Simulation summary

Crystal, Case, Method, Remark, C_Q (e²qQ/h) of ¹⁷O [MHz]
underdense amorphous InGaZnO4 of density 4.75 g/cm³, "O atom (bonded to 2 Ga and 1 Zn; 3.70 Å from the defect) at interstitial H (charge -1; as a hydroxyl; nearest metals Ga at 2.4 Å, Zn at 2.6 Å, In at 2.6 Å, Ga at 3.0 Å and Ga at 3.1 Å)", LAK on r2SCAN geometries, "such values missed their lab check; a learned potential made the glass; metals trap two of the electrons, and in HSE06 such forms are almost never as stable as charge +1; includes a lasting rearrangement of the glass", -4.97